First-principles data

When InGa5As4 (R3m, No. 160) is calculated with r2SCAN+rVV10, the Ga 4p orbital occupancy per atom is 1.9, the As 4s orbital occupancy per atom is 1.4, the band center ε_4s − EF of occupied As states is -11.20 eV, the As 4p orbital occupancy per atom is 3.6 and the band center ε_4p − EF of occupied As states is -3.29 eV.